formula & method & result \\
\hline
monolayer PtSe2 on ZrTe2 & r2SCAN+rVV10 & unrelaxed separation energy per unit area 0.256 J m⁻²; interfacial separation d$_{int}$ 3.477 Å; WF of the contact 5.038 eV; vacuum level shift on adding the 2D layer 0.000 eV \\
Zr$_{2}$Rh/AlGaN$_{2}$(000-1) & r²SCAN & γ$_{int}$ -1.18 J m⁻² \\